ScPt (110) on a PtSn (10-10) substrate by r2SCAN+rVV10 => work of separation W_sep 2.21 J m⁻², shortest distance across the interface 2.61 Å, Φ(ScPt) − Φ(PtSn) -0.82 eV
InPS4 (100) on a GeSe (100) substrate by r2SCAN+rVV10 => work of separation W_sep 0.18 J m⁻², shortest distance across the interface 3.28 Å, interface dipole barrier -0.01 eV
Ru2P on top of InP (001) by r²SCAN => interfacial energy γ 0.81 J m⁻²
Si in place of Ge at the interface of GeO2 on Ge(111), 1.79×10¹⁴ per cm² by r²SCAN (remark: an idealized interface; this method failed its lab check) => interfacial segregation energy (Ge bulk reference) -3.75 eV, electron potential energy step due to the dopant, GeO2 side minus Ge side 0.10 eV
F-43m ScPtSb(110) on Fm-3m CaF2(110) by r2SCAN+rVV10 with HSE06 band edges => valence-band edge of ScPtSb above that of CaF2 7.04 eV, conduction-band edge of ScPtSb above that of CaF2 -1.68 eV
ZrNi2Si2 on top of c-BN (110) by r²SCAN => interfacial energy γ 3.25 J m⁻²
Ti3Pt5 on GaSb(001) by r2SCAN with HSE06 band edges (remark: this method failed its lab check) => n-type SBH 0.45 eV, p-type SBH 0.09 eV
P63/mmc Ru(0001) on Pm-3m KZnF3(110) by r2SCAN+rVV10 => shortest distance across the interface 2.10 Å, interface dipole barrier -0.08 eV